compound; symmetry; system; theory; remark; result
GaInO4Zn; P2/m; Zn vacancy, cation-ordered cell, M = 1 μB at charge -1, M = 0 μB at charge -2; HSE06; "one charge is never the lowest (negative U); such values missed their lab check"; emission FWHM at 0 K for electron capture in charge state -1 0.51 eV
bare Mo(110); -; "MoO2Cl2 adsorbed on a full inhibitor layer of hexanethiol (bound by HexSH → C6H13* + S* + ½ H2; 2.6 per nm²), less one molecule per cell,, 1.54 nm² cell"; transition-state theory on optB88-vdW//r2SCAN+rVV10; "not checked against measurements; the inhibitors move aside, over an unknown barrier; with estimated vibrations"; "Arrhenius E_des for intact molecular desorption at 400 °C 4.11 eV; log10 of the rate coefficient for molecular desorption in s⁻¹ at 250 °C -21.4; log10 of the rate coefficient for molecular desorption in s⁻¹ at 400 °C -12.6; log10 of the rate coefficient for molecular desorption in s⁻¹ at 550 °C -7.0"
amorphous SiO2 with 4.1 OH per nm²; -; "etch step (*O)Si(OH)3 + H2O(g) + H2O(g) → *OH + H2O(g) + Si(OH)4(g) (H2O breaking the last Si-O back bond, with a second H2O as the proton's relay; once the site has reacted with 2 H2O), at the Si that starts bonded to O at 1.61, O at 1.61, O at 1.63 and O at 1.65 Å, whose 1.63 Å bond breaks, 1.45 nm² cell"; r2SCAN+rVV10; "one patch of a glass that a learned potential made; one site of one small amorphous model; the surface is metastable, as it has a lower form"; "highest occupied energy level of the slab relative to vacuum after the reaction step and removal of any gaseous product -7.95 eV; E_LUMO of the reacted slab (E_vac = 0, any gas product removed) -1.51 eV; outward surface dipole change per cell from before to after the step, with any gas-phase product removed 0.19 e Å"
fully strained (unrelaxed in-plane) epitaxial Pd layer on Pt(100); -; -; r2SCAN+rVV10; -; lattice misfit of the film to the substrate, relative to the film's own fcc (100) (positive = film under tensile strain) 0.9 %
bare TiN(100) slab; -; "reaction [C2H5O]* + Ru(PhEt)(Et-chd) → [C2H5O]Ru(PhEt)* + Et-chd (Ru(PhEt)(Et-chd) = (1-ethyl-1,4-cyclohexadiene)(ethylbenzene)ruthenium) at a full inhibitor layer of ethanol (bound by EtOH → C2H5O* + ½ H2; 6.7 per nm²), supercell area of 1.78 nm²"; optB88-vdW//r2SCAN+rVV10; "not checked against measurements; from a constrained structure, not a true saddle; its electronic state is in doubt"; barrier height measured from the adsorbed state 5.95 eV
amorphous mixed oxide of indium, gallium and zinc in the atomic proportions 3:1:2; -; "O atom (bonded to 4 In; 3.50 Å from the defect) at an O vacancy (charge +2; the missing O was bonded to 3 In; nearest metals In at 2.1 Å, In at 2.2 Å, In at 2.6 Å, In at 2.7 Å and Zn at 3.6 Å)"; LAK on r2SCAN geometries; "such values missed their lab check; a learned potential made the glass"; C_Q(¹⁷O) -2.27 MHz
Br2* → 2 Br* on Si-terminated tetragonal MoSi2(112); -; -; RPBE//rev-vdW-DF2; not checked against measurements; energy change of the surface reaction, each species adsorbed on its own -2.55 eV
amorphous mixed oxide of indium, gallium and zinc in the atomic proportions 4:1:1; -; O atom (bonded to 1 In, 1 Ga and 1 Zn at 1.84 to 2.12 Å), melt-quench model no. 2, without defects; r2SCAN with semicore states; "such values missed their lab check; a learned potential made the glass"; C_Q(¹⁷O) 5.53 MHz
PtAl2; Fm-3m; (310) surface; rev-vdW-DF2; not checked against measurements; E_vac − EF 4.4 eV
Cu; Fm-3m; free-standing 1.24 nm thick (111) film, 6 atomic layers, with 9 H atoms/nm² adsorbed in an ordered layer on the top face, 300 K, current along [1-21]; r²SCAN; not checked against measurements; "width-normalized ballistic conductance at ΔEF = -0.2 eV 13.5 G₀/nm; width-normalized ballistic conductance at ΔEF = -0.1 eV 14.2 G₀/nm; width-normalized ballistic conductance at ΔEF = +0.1 eV 13.9 G₀/nm; width-normalized ballistic conductance at ΔEF = +0.2 eV 14.0 G₀/nm"
O vacancy near the amorphous ZrO2/amorphous SiO2 interface; -; 0.3 Å into the amorphous ZrO2 from interface 1, total charge 0, reaction: the O vacancy + H2 → 2 H on its cations; HISS + transition-state theory with a kT/h prefactor; "one path at one site in one model; the H2 is bound to the site; not checked against measurements"; "log10 kr (s⁻¹, ZPE-corrected, T = 125 °C) -5.1; log10 kr (s⁻¹, ZPE-corrected, T = 400 °C) 2.5"
gaseous SnH2I2; -; name: dihydridodiiodotin; ωB97M-V without VV10//ωB97X-D3(BJ); -; permanent dipole moment (PDM) 1.60 D
Hf,C-codoped wurtzite AlN with 8.33% of the cation sites occupied by Hf and 8.33% of the anion sites by C; -; σ = 0, Al44Hf4C4N44 SQS (one configuration), homogeneous P reversal, wurtzite → h-BN-like → inverted wurtzite; r²SCAN; not checked against measurements; "ΔEsw (switching barrier) 200.1 meV per formula unit; energy of the switched state referenced to the as-built state, dopants staying on the same sites 18.6 meV per formula unit; spontaneous polarization Ps (half the switched charge along c) 123.7 μC cm⁻²"
surface-hydroxylated m-HfO2(-111) (2.3 OH_t and 2.3 OH_br per nm²); -; "Cl atom (in Cl5Si2; bonded to Si; Cl-Si 2.04 Å; one of 2 alike) of reacted Si2Cl6 (split into Cl5Si2 (on Hf and O) and Cl (on Hf)), surface coverage 0.76 nm⁻²"; r2SCAN ΔSCF on r2SCAN+rVV10 geometries; "its lab check passed, but had no case like this; other products may be lower"; Cl 2p3/2 XPS binding energy referred to the vacuum level of the surface before adsorption and calibrated to a single measured peak 204.61 eV
gas-phase reaction Zr(OMe)4 + H2S → Zr(OMe)3(SH) + MeOH; -; -; PBE0-D3(BJ); -; "absolute wavenumber of the transition state's imaginary normal mode 779 cm-1; d(S-H) of the breaking bond in the transition state 1.562 Å; d(Zr-O) of the breaking bond in the transition state 2.095 Å; r‡(O···H), forming 1.287 Å; r‡(Zr···S), forming 2.913 Å"
two-dimensional CuInP2S6 monolayer of the CuInP2S6 type; -; initially polar structure relaxed under +1% biaxial strain, P pointing up; LDA; the same calculation in r2SCAN+rVV10 missed its lab check; height of the mobile cation above the layer's middle 1.362 Å
AlN; -; N on the Al site, charge -1, spin 1/2, about Cs symmetry, nucleus: Al with 4 N at 1.87 to 2.06 Å, 3.12 Å from the atom with the most spin, mean of 2 alike; r2SCAN on HSE06 geometries; the isotropic part lacks core polarization; "²⁷Al isotropic hyperfine coupling constant 29.5 MHz; axial part b of the aluminum-27 hyperfine interaction (A∥ = A_iso + 2b) 2.56 MHz"
gamma-AlTi; P4/mmm; -; HSE06; not checked against measurements; "ballistic conductance per unit area across the (001) plane 0.654 ×10¹⁵ S/m²; ballistic conductance per unit area across the (100) plane 0.781 ×10¹⁵ S/m²; ballistic conductance per unit area across the (110) plane 0.821 ×10¹⁵ S/m²; ballistic conductance per unit area across the (101) plane 0.778 ×10¹⁵ S/m²; ballistic conductance per unit area across the (111) plane 0.819 ×10¹⁵ S/m²; ballistic conductance per area, mean over all planes 0.778 ×10¹⁵ S/m²"
homogeneous gas reaction in which CoCl2 oxidatively adds SiH4 to afford CoH(SiH3)Cl2; -; -; ωB97X-D3(BJ); -; "Hirshfeld charge q_Co in reactant 1 0.44 e; length of the silicon–hydrogen bond that reacts in the second reactant 1.48 Å; Mayer bond index for the Si-H bond that reacts in the second reactant 0.96; Hirshfeld (stockholder) charge of silicon in the second reactant 0.29 e"
amorphous Al2O3 with 7.2 OH per nm²; -; reaction SiH2Cl2 → SiH2Cl* + Cl*, 1.11 nm² cell; ωB97M-V//r2SCAN+rVV10; "r2SCAN+rVV10 missed its lab check on barriers; includes a surface proton's move; one patch of a glass that a learned potential made; other bonds change too; the slab has a lower form"; barrier height measured from the adsorbed state 0.48 eV
one NH3 molecule on free-standing monolayer h-BN with a four-atom hole (one N and its three neighbours) whose 6 rim atoms are replaced by O; -; -; transition-state theory on r2SCAN+rVV10; "not checked against measurements; rough, by a factor of ten or more; no tunnelling"; "log10 of the number of permeation-barrier crossings per pore per second from feed gas at 1 bar and 25 °C -13.1; log10(prefactor/s⁻¹) for single-pore barrier crossing from the gas (p = 1 bar, T = 25 °C) 2.3; log10 of the number of permeation-barrier crossings per pore per second from feed gas at 1 bar and 400 °C -3.3; log10(prefactor/s⁻¹) for single-pore barrier crossing from the gas (p = 1 bar, T = 400 °C) 3.6"
gas-phase dissociation ZnEt(CF3) → ZnEt + CF3; -; -; PBE0-D3(BJ)//ωB97X-D3(BJ); not checked against measurements; BDE(0 K) 2.96 eV
monoclinic (P21/c) Hf0.5Zr0.5O2 with Sm on 12.5% of the cation sites and compensating vacancies on 3.12% of the O sites; -; stress-free, one quasi-random Hf14Zr14Sm4O62 cell; r²SCAN; "not checked against measurements; the polar phase is strongly distorted"; energy relative to the polar orthorhombic Pca2_1 phase -26.1 meV per formula unit
(benzene)(1,3-cyclohexadiene)ruthenium adsorbed on diamond(100)-(2×1), with one H on each dimer atom; -; undissociated, 0.99 molecules/nm²; rev-vdW-DF2//r2SCAN+rVV10; not checked against measurements; adsorption energy, negative when adsorption is favourable -0.48 eV